Calculated properties

formula & space group & system & method & remark & result \\
\hline
orthorhombic La₂Ir₅B₄ & Fmmm & Ag_Ir defect (site 2 of 3), 1 in 15 & OFR2 & - & density of states N(E) averaged over approximately EF ± 0.4 eV 0.356 states/eV per atom \\
CrTi2NbN4 & P2/m & Hf substituting for Nb, 1 in 4 & DFT (r2SCAN) & doubtful & substitution energy E_sub -1.6 eV \\
hexagonal W₂Ru₃Co₃ & P6̄m2 & neutral Va_W defect (site 1 of 2), 24-atom cell & hybrid DFT (HSE06) & - & density of states N(E) averaged over approximately EF ± 0.4 eV 0.470 states/eV per atom; electron spin polarization in an energy window around EF -6.25 %; net μ_spin per cell 15.88 μB; largest local spin magnetic moment μ_spin 2.111 μB \\
tetragonal MgPtAl₅ & P4/mmm & neutral Va_Al defect (12-fold site), 28-atom cell, from the pure elements & OFR2 & doubtful: it includes the strain energy of another functional's geometry & defect formation enthalpy ΔHf 1.5 eV \\
rhombohedral InAl₃BAs₅(112̄0) surface & R3m & 7.9 Å film & DFT (r2SCAN) & - & mean nearest-neighbor separation 2.340 Å; film thickness measured between the outermost atomic centers 7.185 Å; shortest interatomic distance 2.033 Å \\
CmCd3O4 & Pm-3m & - & hybrid DFT (HSE06) & - & magnetic moment 0.9 μB/atom \\
monoclinic PbTi₃O₇ & P2₁/m & Ge_Pb defect, 1 in 4 & PET-OMat-S (machine-learned potential) & - & substitution energy E_sub 0.5 eV \\
NiF₃ & - & (112̄0)-cut slab, about 10 Å thick, with Cl for the outermost F & DFT (PBEsol) & - & valence band maximum below the vacuum level 5.8 eV \\
ZrAuGa & F-43m & - & r2SCAN+D3(BJ)-ATM & - & hole effective mass mh* harmonically averaged over directions 0.557 m₀ \\
double perovskite Sr₂ScNbO₆(010) surface & P2₁/c & 5.7 Å film & SevenNet-0 (machine-learned potential) & - & surface energy per unit area 0.9 J m⁻² \\
Sc3AlN2 & P63/mmc & neutral N vacancy, 48-atom cell & OFR2 & - & density of states N(E) averaged over approximately EF ± 0.4 eV 0.393 states/eV per atom \\
MoRu3Ni4 & Cm & neutral B interstitial, 24-atom cell & DFT (PBEsol) & doubtful: the average over energy may be far from the value at the Fermi level itself, and can even change the other way & density of states N(E) averaged over approximately EF ± 0.4 eV 1.200 states/eV per atom \\
tetragonal In₁₀Sn₄Bi & I4/m & Ag_In defect (8-fold site), 1 in 20 & hybrid DFT (HSE06) & - & substitution energy E_sub 0.0 eV \\
monoclinic RuAsSe(001) surface & P2₁/c & 5.7 Å film & DFT (r2SCAN) & - & mean nearest-neighbor separation 2.371 Å; film thickness measured between the outermost atomic centers 3.824 Å; shortest interatomic distance 2.354 Å \\
monoclinic Cu₂Ga₂STe₃ & C2 & Hg_Cu defect, 1 in 8 & DFT (r2SCAN) & - & lattice parameter a 13.08 Å; unit-cell parameter b 5.931 Å; cell length c 5.916 Å; average distance from the impurity site to the 4 nearest atoms 2.767 Å; atomic volume change ΔΩ/Ω0 3.180 % \\
In₃SeF₇ & - & Cl_F defect (site 1 of 3) in a sheet, 1 in 21 & DFT (PBEsol) & - & substitution energy E_sub 1.4 eV \\
Pd4Te & P-421c & (001) surface, 8.6 Å film & rVV10 & - & vacuum work function 4.9 eV \\
MoGeSi & P4/nmm & (100) surface, 3.4 Å film & DFT (r2SCAN) & - & density of states N(E) averaged over approximately EF ± 0.2 eV 0.381 states/eV per atom \\
tetragonal Ba₂Sr₂Bi₂S & I4/mmm & - & PET-OMat-S (machine-learned potential) & doubtful: the cell and its end members may not have kept one structure & energy of mixing ΔE_mix (reference states: Sr₄Bi₂S and Ba₄Bi₂S, both in space group I4/mmm) -78.27 meV per atom \\
tetragonal Sc₄AsTe₃ & I4/mmm & - & hybrid DFT (HSE06) & - & density of states N(E) averaged over approximately EF ± 0.2 eV 0.390 states/eV per atom \\
tetragonal MgSc₂Zn(110) surface & P4mm & 11.1 Å film & DFT (r2SCAN) & - & mean nearest-neighbor separation 2.878 Å; film thickness measured between the outermost atomic centers 8.896 Å; shortest interatomic distance 2.771 Å \\
PdAu4In & C2/m & - & r2SCAN+SOC & doubtful: it includes the strain energy of another functional's geometry & formation energy from the elements -0.2 eV/atom \\
Ta6CoSn2 & P31m & - & TASK & - & density of states N(E) averaged over approximately EF ± 0.4 eV 0.503 states/eV per atom \\
Be17Ta2 & R-3m & neutral B interstitial, 38-atom cell & revTPSS & - & density of states N(E) averaged over approximately EF ± 0.4 eV 0.172 states/eV per atom \\
ZrNbCGe & P-3m1 & - & DFT (PBEsol) & - & lowest Γ-point phonon frequency excluding acoustic modes (imaginary reported as negative) 89.43 cm^-1 \\
orthorhombic AuCu₂Zn & Pmm2 & - & DFT (PBEsol) & - & formation energy from the elements -0.1 eV/atom \\
orthorhombic Mg₂GeSiN₄(110) surface & Pmn2₁ & 8.4 Å film & DFT (r2SCAN) & - & EA 2.5 eV \\
AgAlO2 & P63/mmc & Nb substituting for Ag, 1 in 8 & DFT (r2SCAN) & - & lattice parameter a 2.885 Å; cell length c 12.39 Å; average distance from the impurity site to the 2 nearest atoms 2.014 Å; atomic volume change ΔΩ/Ω0 1.384 % \\
TaNb2VN4 & P-6m2 & - & MACE-MPA-0 (machine-learned potential) & - & lowest Γ-point phonon frequency excluding acoustic modes (imaginary reported as negative) 99.87 cm^-1 \\
monoclinic Au₂Ag₅Zn₄ & C2/m & Ga_Zn defect (next to 7 Ag, 2 Au and 3 Zn), 1 in 12 & SevenNet-l3i5 (machine-learned potential) & - & substitution energy E_sub 0.1 eV \\
CaRuIrSi2 & I-4m2 & - & PET-OMat-S (machine-learned potential) & - & bulk modulus B 128 GPa \\
triclinic HfTi₂VSi₈ & P1 & neutral Va_Si defect (next to 2 Hf, 2 Si and 4 Ti), 36-atom cell, from the pure elements & r2SCAN+SOC & doubtful: it includes the strain energy of another functional's geometry & defect formation enthalpy ΔHf 0.6 eV \\